[PBEsol on HSE06 geometries] HfZrO4 [Pc], Al on Hf's site next to Ta on Hf's site, polar orthorhombic phase, Hf and Zr in alternate (001) planes, charge -1, spin 1/2, about C1 symmetry, nucleus: Ta with 7 O at 1.97 to 2.34 Å, part of the defect and with the most spin (remark: transition-metal guests' couplings missed their lab check; the orbital term is left out, and may be large; the isotropic part lacks core polarization): anisotropic hf constant b(¹⁸¹Ta) (defined by A∥ = a + 2b) = -62.9 MHz
[DD-PBE0 on HSE06 geometries] α-Al2O3 [R-3c], interstitial Ta, charge +2, spin 1/2, about Ci symmetry, nucleus: Ta with 6 O at 2.08 to 2.11 Å and 2 Al at 2.33 Å, part of the defect and with the most spin (remark: transition-metal guests' couplings missed their lab check; this charge is never the stable one; the orbital term is left out, and may be large; the isotropic part lacks core polarization): anisotropic hf constant b(¹⁸¹Ta) (defined by A∥ = a + 2b) = -62.9 MHz